First-principles data

TiMnO₄ in #13, (0 0 1) surface, 4.9 Å film | HSE (remark: not the ground state) | mean nearest-neighbour distance: 1.787 angstrom | vertical distance between the film's topmost and bottommost nuclei: 3.932 angstrom | minimum nearest-neighbour distance: 1.774 angstrom